Formula & Space group & Case & Theory & Remark & Result \\
\hline
HfO2 & Pca21 & F on O's site next to La on Hf's site, charge -1, spin 1/2, on the O site with 3 Hf at a mean 2.10 Å, about C1 symmetry, nucleus: La with 7 O at 2.20 to 2.77 Å and 1 F at 2.47 Å, part of the defect, 3.82 Å from the atom with the most spin & PBEsol on HSE06 geometries & this charge is never the stable one; the electron may be partly the host's own & Voronoi spin population of the atom 0.006 electrons \\
HfZrO₄ (HZO) & Pc, no. 7 & N_{O}–Ga_{Hf} center, polar orthorhombic phase, Hf and Zr in alternate (001) planes, charge -1, spin 1/2, on the O site with 2 Hf and 1 Zr at a mean 2.11 Å, about C1 symmetry, nucleus: O with 1 Hf at 2.00 Å, 1 Ga at 2.10 Å and 1 Zr at 2.11 Å, 2.7 Å from the atom with the most spin & r2SCAN on HSE06 geometries & this charge is never the stable one & Voronoi spin population of the atom 0.022 electrons \\
4H-silicon carbide & - & point defect Ir_{Si}, 4H polytype, charge -2, spin 3/2, on the hexagonal site of Si, about C3v symmetry, nucleus: Si with 4 C at 1.83 to 1.90 Å, 3.09 Å from the atom with the most spin, mean of 3 alike & DD-PBE0 on HSE06 geometries & - & Voronoi spin population of the atom 0.027 electrons \\
cubic gallium arsenide & - & point defect Irᵢ, charge +2, spin 1/2, about Cs symmetry, nucleus: Ir with 4 As at 2.42 to 2.46 Å and 1 Ga at 2.43 Å, part of the defect and with the most spin & DD-PBE0 on HSE06 geometries & - & Voronoi spin population of the atom 0.419 electrons \\
monoclinic ZrO2 & P21/c & Hf on Zr's site next to La on Zr's site, charge 0, spin 1/2, about C1 symmetry, nucleus: Hf with 7 O at 2.02 to 2.50 Å, part of the defect, 2.04 Å from the atom with the most spin & PBEsol on HSE06 geometries & a lower, rearranged state exists & Voronoi spin population of the atom -0.009 electrons \\
diamond-cubic germanium & - & point defect Y_{Ge}, at the measured lattice, charge 0, spin 1/2, about C3v symmetry, nucleus: Ge with 4 Ge at 2.43 to 2.61 Å and 1 Y at 2.92 Å, 5.68 Å from the atom with the most spin, mean of 3 alike & HSE06 & this charge is never the stable one; probably depends on the cell's size; sensitive to the k-mesh & Voronoi spin population of the atom 0.034 electrons; PAW-sphere s spin population of the atom 0.002 electrons; integrated p spin density inside the atomic PAW sphere 0.017 electrons; Nd↑ − Nd↓ in the atom's PAW sphere 0.001 electrons \\
silicon-I & - & Oᵢ–Te_{Si} center, charge +1, spin 1/2, about Cs symmetry, nucleus: Te with 4 Si at 2.58 to 2.68 Å, part of the defect, 2.68 Å from the atom with the most spin & DD-PBE0 on HSE06 geometries & probably depends on the cell's size & Voronoi spin population of the atom 0.022 electrons \\
zircon-type hafnium silicate & - & Ti_{Hf}–La_{Hf} center, charge +1, spin 1, about C1 symmetry, nucleus: Ti with 7 O at 1.91 to 2.10 Å, part of the defect, 3.03 Å from the atom with the most spin & DD-PBE0 on HSE06 geometries & - & Voronoi spin population of the atom -0.005 electrons \\
hexagonal lanthanum oxide & - & Hᵢ–Si_{La} center, charge +1, spin 1/2, about C1 symmetry, nucleus: Si with 4 O at 1.64 to 1.67 Å, part of the defect, 4.07 Å from the atom with the most spin & DD-PBE0 on HSE06 geometries & this charge is never the stable one; probably depends on the cell's size & Voronoi spin population of the atom 0.003 electrons \\
zinc-blende GaP & F-43m & Cd on Ga's site next to Cd on Ga's site, charge -1, spin 1/2, about C2v symmetry, nucleus: Ga with 4 P at 2.30 to 2.37 Å, 2.3 Å from the atom with the most spin, mean of 2 alike & r2SCAN on HSE06 geometries & - & Voronoi spin population of the atom -0.001 electrons \\